rev-vdW-DF2 predicts that the reaction Ru(EtCp)(dmpd)* → Ru(EtCp)* + dmpd* on Ru(0001) precovered with 0.6 (EtCp) per nm² (1.59 nm² cell, dmpd: 2,4-dimethylpentadienyl) (remark: this method missed its lab check on clean surfaces' barriers; any barrier to entering the layer is left out; only an estimate, as no saddle converged) has a transition-state energy referenced to the vapour-phase reactant of -0.39 eV. rev-vdW-DF2 gives the surface reaction MoO2Br2_ads → MoO2Br_ads + Br_ads on Mo(110) with 5.3 × 10¹⁴ cm⁻² of preadsorbed Br (surface cell area 1.12 nm²) (remark: this method missed its lab check on clean surfaces' barriers; the barrier may be too high, as the path starts above the reactants' lowest state; the layer rearranges into a higher form than its reference, and a lower one may exist) a transition-state energy referenced to the vapour-phase reactant of -3.12 eV and a difference in gas-referenced transition-state energy between the covered and clean surfaces (covered − clean) of 2.06 eV. rev-vdW-DF2 gives the decomposition of N2H4* into NH2NH* and H* over Ir(111) with MeCp preadsorbed at 1.9 × 10¹⁴ cm⁻² (surface cell area 1.61 nm²) (remark: this method missed its lab check on clean surfaces' barriers; any barrier to entering the layer is left out) a transition-state energy referenced to the vapour-phase reactant of -0.51 eV. rev-vdW-DF2 predicts that the fragmentation of adsorbed SiH4 into adsorbed SiH3 and one hydrogen adatom on the Si-terminated (111) face of C54 TiSi2 precovered with chlorine at an areal density of 7.3 atoms/nm² (surface cell area 1.36 nm²) (remark: this method missed its lab check on clean surfaces' barriers; the layer has a lower arrangement that the search missed; the surface itself rearranges; counts from the reactant's rearranged layer; the top may be too high, as its layer is in a higher form than the reactant's; may include a further rebuilding of the surface; any barrier to entering the layer is left out) has a transition-state energy referenced to the vapour-phase reactant of 0.29 eV. RPBE//rev-vdW-DF2 gives the reaction CH3CH2OH* → CH3CHOH* + H* on Cu(111) a transition-state energy referenced to the vapour-phase reactant of 1.58 eV. RPBE//rev-vdW-DF2 predicts that the reaction Rh(cod)(Cp)* → Rh(cod)* + (Cp)* on Rh(211) (cod: 1,5-cyclooctadiene) has a transition-state energy referenced to the vapour-phase reactant of 0.27 eV. r2SCAN+rVV10//rev-vdW-DF2 gives the reaction HCl* → Cl* + H* on Al-terminated θ-CuAl2(001) precovered with 9.6 Cl per nm² (surface cell area 1.46 nm²) (remark: the same calculation in rev-vdW-DF2 missed its lab check on clean surfaces' barriers; the layer has a lower arrangement that the search missed; the surface itself rearranges; may include a further rebuilding of the surface; any barrier to entering the layer is left out) a transition-state energy referenced to the vapour-phase reactant of 0.15 eV. rev-vdW-DF2 predicts that iodine abstraction from adsorbed Al(CH3CH(CH2)CH3)2I by the aluminum/scandium-terminated (111) face of Al3Sc to leave Al(CH3CH(CH2)CH3)2 and I on the surface (remark: this method missed its lab check) has a transition-state energy referenced to the vapour-phase reactant of -2.05 eV. rev-vdW-DF2 predicts that the reaction CoCp2* → Co(cyclo[CCHCHCHCH])(Cp)* + H* on Co/Si-terminated CoSi(100) precovered with 20.5 Co per nm² (surface cell area 1.56 nm²) (remark: this method missed its lab check on clean surfaces' barriers) has a transition-state energy referenced to the vapour-phase reactant of -1.35 eV and a difference in gas-referenced transition-state energy between the covered and clean surfaces (covered − clean) of -0.13 eV. RPBE//rev-vdW-DF2 predicts that the formation of cyclo[CH2CH2CH2CH2CH2CH]* and H* from cyclo[CH2CH2CH2CH2CH2CH2]* on the Si termination of tetragonal MoSi2(112) has a transition-state energy referenced to the vapour-phase reactant of 1.68 eV. RPBE//rev-vdW-DF2 predicts that CH3I_ads → CH3_ads + I_ads on silicon-terminated CoSi2(111) has a transition-state energy referenced to the vapour-phase reactant of 0.97 eV. RPBE//rev-vdW-DF2 predicts that the surface step Al(acac)I2(ads) → Al(acac)I(ads) + I(ads) on CoAl(110) (Al/Co termination) (acac: acetylacetonate) (remark: the barrier may be far too high, as the path may not begin at the reactant's lowest pose) has a transition-state energy referenced to the vapour-phase reactant of 0.27 eV. rev-vdW-DF2 gives the reaction Ni(tmeda)Cl2* → Ni(CH3N(CH2)CH2CH2N(CH3)CH3)Cl2* + H* on Al/Ni-terminated NiAl(110) precovered with 6.1 Cl per nm² (1.64 nm² cell, tmeda: tetramethylethylenediamine) (remark: this method missed its lab check on clean surfaces' barriers; the search may have missed a lower arrangement of the layer; the barrier may be too low, as DFT didn't follow the whole path; any barrier to entering the layer is left out) a transition-state energy referenced to the vapour-phase reactant of -0.58 eV.